Calculated properties

Task: estimate the MACE-MPA-0 (machine-learned potential) result for rhombohedral Co2CuAl4 in R-3m (remark: without LO-TO splitting).
Answer: ω_max(Γ) 336 cm⁻¹